First-principles data

At the B3LYP-D4/C-PCM level, the first transition state in the aqueous cleavage of the Si-Si bond of SiH2(OH)-SiH2BH3⁻ (a cluster model of boron-doped silicon) by OH⁻ (3 further explicit waters, etchant at 1 mol/L, associative path; at this point: Si-O forms and H transfer) (remark: continuum solvation is poor at so high a charge) shows a Si–Si distance to the leaving group of 2.352 Å, a magnitude of the imaginary wavenumber of 852 cm-1, an incipient Si–O bond length of 2.766 Å and a ∠(forming bond, bond to LG) of 84 °.
According to B3LYP-D4/C-PCM, the transition state in the aqueous oxidation of the Si-Si bond of SiH-Si at a corner of a ten-atom cage cut from silicon and capped with H, as on a (111) face (a cluster model of silicon) by peracetic acid (3 further explicit waters, etchant at 1 mol/L, one-step oxidation; at this point: 2 Si-O bonds form, Si-Si breaks, O-O breaks and H transfer) has a Si–Si distance to the leaving group of 2.457 Å, a magnitude of the imaginary wavenumber of 508 cm-1, an incipient Si–O bond length of 2.549 Å and a ∠(forming bond, bond to LG) of 43 °.
According to B3LYP-D4/C-PCM, the second intermediate in the aqueous cleavage of the Si-Si bond of Si(OH)-Si under the dimer of a nine-atom cage cut from Si(100) and capped with H (a cluster model of silicon) by OH⁻ (3 further explicit waters, etchant at 1 mol/L, associative path; at this point: with the bond broken and a new group on the center) has a Si–Si distance to the leaving group of 4.066 Å.
At the B3LYP-D4/C-PCM level, the intermediate in the aqueous cleavage of the Si-Si bond of Si(SiH3)3-SiH3 (a cluster model of silicon) by HF (3 further explicit waters, etchant at 1 mol/L, associative path; at this point: adduct) shows a Si–Si distance to the leaving group of 2.591 Å, a Si-F bond length (entering group) of 1.790 Å and an angle of the new bond relative to the bond to the leaving group of 179 °.
According to B3LYP-D4/C-PCM, the second transition state in the aqueous cleavage of the Si-Si bond of SiH(OSiH3)(SiH3)-SiH3 (a cluster model of silicon's native oxide) by HF (3 further explicit waters, etchant at 1 mol/L, associative path; at this point: Si-Si breaks and 2 H transfers) has a Si–Si distance to the leaving group of 3.349 Å and a magnitude of the imaginary wavenumber of 528 cm-1.
At the B3LYP-D4/C-PCM level, the intermediate in the aqueous cleavage of the Si-Si bond of Si(OH)3-SiH2CH3 (a cluster model of carbon-doped silicon) by OH⁻ (3 further explicit waters, etchant at 1 mol/L, associative path; at this point: adduct) shows a Si–Si distance to the leaving group of 2.358 Å.
According to B3LYP-D4/C-PCM, the intermediate in the aqueous oxidation of the Si-Si bond of Si(OH)3-SiH3 (a cluster model of silicon) by HO2⁻ (no further explicit waters, etchant at 1 mol/L, multistep oxidation; at this point: adduct) has a Si–Si distance to the leaving group of 2.378 Å.
At the B3LYP-D4/C-PCM level, the intermediate in the aqueous oxidation of the Si-Si bond of SiH2(OH)-SiH(SiH3)2 (a cluster model of silicon) by HO2⁻ (3 further explicit waters, etchant at 1 mol/L, multistep oxidation; at this point: adduct) shows a Si–Si distance to the leaving group of 2.379 Å.
According to B3LYP-D4/C-PCM, the intermediate in the aqueous cleavage of the Si-Si bond of SiH2(OH)-SiH2CH3 (a cluster model of carbon-doped silicon) by OH⁻ (3 further explicit waters, etchant at 1 mol/L, associative path; at this point: adduct) has a Si–Si distance to the leaving group of 2.365 Å.
According to B3LYP-D4/C-PCM, the first transition state in the aqueous oxidation of the Si-Si bond of Si(OSiH3)(SiH3)(OH)-SiH3 (a cluster model of silicon with oxygen) by HO2⁻ (3 further explicit waters, etchant at 1 mol/L, multistep oxidation; at this point: Si-O forms) has a Si–Si distance to the leaving group of 2.345 Å, a magnitude of the imaginary wavenumber of 47 cm-1, an incipient Si–O bond length of 2.334 Å and a ∠(forming bond, bond to LG) of 80 °.
According to B3LYP-D4/C-PCM, the second transition state in the aqueous cleavage of the Si-Si bond of Si(SiH3)F2-SiH3 (a cluster model of silicon) by HF (6 further explicit waters, etchant at 1 mol/L, associative path; at this point: Si-Si breaks) has a Si–Si distance to the leaving group of 3.424 Å and a magnitude of the imaginary wavenumber of 70 cm-1.
At the B3LYP-D4/C-PCM level, the third transition state in the aqueous cleavage of the Si-Si bond of SiH2(OH)-Si(SiH3)(GeH3)2 (a cluster model of SiGe) by HF (3 further explicit waters, etchant at 1 mol/L, associative path; at this point: H transfer) shows a Si–Si distance to the leaving group of 4.802 Å and a magnitude of the imaginary wavenumber of 662 cm-1.
According to B3LYP-D4/C-PCM, the second transition state in the aqueous cleavage of the Si-Si bond of Si(OH)F-Si on an edge of a ten-atom cage cut from silicon and capped with H, as on a (100) face (a cluster model of silicon) by water (3 further explicit waters, in pure water, direct path with no adduct; at this point: 2 H transfers) has a Si–Si distance to the leaving group of 4.141 Å and a magnitude of the imaginary wavenumber of 840 cm-1.
At the B3LYP-D4/C-PCM level, the third transition state in the aqueous cleavage of the Si-Si bond of SiH2(OH)-Si(SiH3)3 (a cluster model of silicon) by HF2⁻ (3 further explicit waters, etchant at 1 mol/L, associative path; at this point: H transfer) shows a Si–Si distance to the leaving group of 4.112 Å and a magnitude of the imaginary wavenumber of 1179 cm-1.
According to B3LYP-D4/C-PCM, the first transition state in the aqueous cleavage of the Si-Si bond of SiH(SiH3)2-SiH3 (a cluster model of silicon) by NH2O⁻ (3 further explicit waters, etchant at 1 mol/L, associative path; at this point: Si-O forms) has a Si–Si distance to the leaving group of 2.387 Å, a magnitude of the imaginary wavenumber of 67 cm-1, an incipient Si–O bond length of 2.370 Å and a ∠(forming bond, bond to LG) of 178 °.
According to B3LYP-D4/C-PCM, the first intermediate in the aqueous oxidation of the Si-Si bond of Si(GeH3)(SiH3)(OH)-SiH3 (a cluster model of SiGe) by peracetic acid (3 further explicit waters, etchant at 1 mol/L, multistep oxidation; at this point: adduct) has a Si–Si distance to the leaving group of 2.360 Å.